{"formula": "Ge3Si3N8", "sg": "C2", "case": "on the lattice of Zr3Si3N8", "xc": "r2SCAN", "remark": "doubtful", "harmonic mean of the directional hole effective masses [m_e]": 1.430}
{"formula": "tetragonal Sr₂AlNbO₆", "sg": "#123", "case": "-1% equibiaxial strain in (100)", "xc": "PW91", "remark": "doubtful", "harmonic mean of the directional hole effective masses [m_e]": 1.242}
{"formula": "trigonal LaAl₃O₆", "sg": "#156", "xc": "PBE", "remark": "doubtful", "harmonic mean of the directional hole effective masses [m_e]": 5.064}
{"formula": "orthorhombic ordered Cd₀.₂₅Zn₀.₇₅Te", "sg": "#38", "xc": "r2SCAN", "harmonic mean of the directional hole effective masses [m_e]": 0.223}